{"compound": "AgAu3", "space_group": "Pmm2, No. 25", "system": "Au_Ag^0, simulation box of 32 atoms", "method": "r2SCAN", "density of electronic states g(E) within roughly 0.4 eV on either side of the Fermi level [states/eV per atom]": 0.259}
{"compound": "CoPt3", "space_group": "Pm-3m", "system": "Au substituting for Pt, 1 in 24", "method": "HSE12s", "density of electronic states g(E) within roughly 0.4 eV on either side of the Fermi level [states/eV per atom]": 0.505, "spin polarization near E_F [%]": -13.53, "largest single-site spin moment (m_max) [μ_B]": 2.674}